First-principles data

GGA-PBEsol run on MnFeCoNi9 [P4mm] finished: net spin moment = 1.1 μ_B/atom
GGA-PBEsol run on Ni6InO8 [Fm-3m] finished: net spin moment = 0.0 μ_B/atom
DFT-LDA run on vanadium(IV) selenide [P-3m1], FM ordering (remark: doubtful) finished: net spin moment = 0.0 μ_B/atom
N12 run on Ir4Co4Si3Ge [Pm] finished: net spin moment = 0.2 μ_B/atom
GGA-PBEsol run on Co3Ni3Cu2 [Pmn21] finished: net spin moment = 0.8 μ_B/atom
r²SCAN run on RuRhFe2P4 [Pm] (remark: doubtful) finished: net spin moment = 0.1 μ_B/atom
r²SCAN run on GdYSb2 [R-3m], lattice parameters set to GdYAs2 values finished: net spin moment = 1.7 μ_B/atom
GGA-PBEsol run on CoPtV2Si4 [Pm] finished: net spin moment = 0.0 μ_B/atom